Crystal	Symmetry	Theory	Remark	Energy of formation [eV per atom]
W3FeS4	P-1	r2SCAN	-	-0.5
BaSeP2O8	C2/m	MS0	-	-2.2
C10H2Cl2O2S2	C2/c	SevenNet-0+D3(BJ) (machine-learned potential)	doubtful: it relaxed to a cell whose proportions differ from the given one's by over 8%	-0.2
TiCu2Zn	P4/mmm	SCAN	doubtful: it includes the strain energy of another functional's geometry	-0.1
Ti2IrSi2	P4/mbm	LDA	-	-1.0
Sc2GeSe4	P-1	optPBE-vdW	doubtful: it includes the strain energy of another functional's geometry	-1.3
W2CoNiSi2	R-3m	r2SCAN+rVV10	-	0.2
Ba5SrLa2Cd8	I4/mmm	r2SCAN+SOC	doubtful: it includes the strain energy of another functional's geometry	-0.3